First-principles data

Calculations on the (100) surface of Sc2AgGa2 (P4/mbm) (10.1 Å film) with optB88-vdW (remark: doubtful: it includes the strain energy of another functional's geometry) yield a surface energy σ of 1.60 J m-2.

With vdW-DF3-opt2, we obtain for the Cu4 La3 Ru2(010) surface (C2/m, No. 12) (8.4-Å-thick slab) (remark: doubtful: it includes the strain energy of another functional's geometry) a surface energy σ of 1.26 J m-2.

Calculations on the (11-20) surface of Sc2MnRh3 (P-3m1) (8.8 Å film) with r²SCAN yield a surface energy σ of 1.92 J m-2.

Calculations on the rock-salt indium monoselenide(001) surface (Fm3̄m, No. 225) (11.6-Å-thick slab) with DFT-LDA (remark: doubtful: it includes the strain energy of another functional's geometry) yield a surface energy σ of 0.39 J m-2.

Calculations on the (101) surface of CeCoSb2 (P4/nmm) (7.8 Å film) with PET-OMat-S (machine-learned potential) yield a surface energy σ of 0.67 J m-2.

With HSE, we obtain for the Ca2 Rh1(101) surface (I4/mcm, No. 140) (4.6-Å-thick slab) (remark: doubtful: it includes the strain energy of another functional's geometry) a surface energy σ of 0.67 J m-2.

Calculations on the Au1 Sn1 Sr1 Zn2(100) surface (I4mm, No. 107) (8.9-Å-thick slab) with mBEEF (remark: doubtful: it includes the strain energy of another functional's geometry) yield a surface energy σ of 0.81 J m-2.

Calculations on the (010) surface of V3W3Mo (P-1) (12.6 Å film) with r²SCAN yield a surface energy σ of 3.56 J m-2.

With DFT-LDA, we obtain for the Cd1 Na1 O2 Rb1(001) surface (C2/c, No. 15) (7.2-Å-thick slab) (remark: doubtful: it includes the strain energy of another functional's geometry) a surface energy σ of 0.66 J m-2.

With SOGGA, we obtain for the ordered Cd₀.₈Hg₀.₂S₀.₈Se₀.₂(010) surface (Cm, No. 8) (6.2-Å-thick slab) (remark: doubtful: it includes the strain energy of another functional's geometry) a surface energy σ of 0.40 J m-2.

With r2SCAN+rVV10, we obtain for the (001) surface of Rh2Ni3 (Immm) (12.8 Å film) a surface energy σ of 2.59 J m-2.

Calculations on the η-manganese(II) nitride(101) surface (10.9-Å-thick slab) with HSE (remark: not the ground state; doubtful: it includes the strain energy of another functional's geometry) yield a surface energy σ of 1.37 J m-2.

Calculations on the (100) surface of MgHfZn (P4/nmm) (9.6 Å film) with rev-vdW-DF2 (remark: doubtful: it includes the strain energy of another functional's geometry) yield a surface energy σ of 1.43 J m-2.

With r2SCAN+D3(BJ)-ATM, we obtain for the As1 O4 Pd1(110) surface (I4₁md, No. 109) (4.6-Å-thick slab) a surface energy σ of 0.70 J m-2.

Calculations on the Cu3 Ni1(112̄0) surface (P6̄m2, No. 187) (3.7-Å-thick slab) with PET-OMat-S (machine-learned potential) yield a surface energy σ of 1.88 J m-2.

Calculations on the ordered HfSb₀.₂₅As₀.₅P₀.₂₅(112̄0) surface (P6̄m2, No. 187) (5.6-Å-thick slab) with MACE-MPA-0 (machine-learned potential) yield a surface energy σ of 1.31 J m-2.

With optB88-vdW, we obtain for the As2 Ca1 Pd1(001) surface (Cmcm, No. 63) (4.6-Å-thick slab) (remark: doubtful: it includes the strain energy of another functional's geometry) a surface energy σ of 0.59 J m-2.

Calculations on the Au8 Sn1 Zn2(100) surface (C2/m, No. 12) (21.2-Å-thick slab) with r2SCAN+SOC (remark: doubtful: it includes the strain energy of another functional's geometry) yield a surface energy σ of 0.93 J m-2.

With DFT-LDA, we obtain for the C1 Co1 La1(010) surface (P2₁/c, No. 14) (9.3-Å-thick slab) (remark: doubtful: it includes the strain energy of another functional's geometry) a surface energy σ of 1.55 J m-2.

Calculations on the (001) surface of BaPd4B (Pnma) (6.0 Å film) with SevenNet-0 (machine-learned potential) yield a surface energy σ of 0.69 J m-2.

Calculations on the Ca3 Pt4 Si2(010) surface (C2/m, No. 12) (8.5-Å-thick slab) with GGA-PBEsol yield a surface energy σ of 1.22 J m-2.

With SevenNet-l3i5 (machine-learned potential), we obtain for the omega-phase titanium(101̄1) surface (20.5-Å-thick slab) (remark: doubtful) a surface energy σ of 0.90 J m-2. When Ti (phase not stated) is measured, the mean surface energy is 1.7 J/m² (high temperature, printed temperature unit doubtful).

With r2SCAN+D3(BJ)-ATM, we obtain for the Ag1 In4 Rh5(101) surface (P4/mmm, No. 123) (6.2-Å-thick slab) a surface energy σ of 2.13 J m-2.

Calculations on the Co1 Pd1 Zr4(101) surface (P4/mcc, No. 124) (6.2-Å-thick slab) with r²SCAN yield a surface energy σ of 1.80 J m-2.